At the GGA-PBEsol level, RbKMgH4 in I4mm, No. 107 shows an E_form of -0.28 eV atom⁻¹.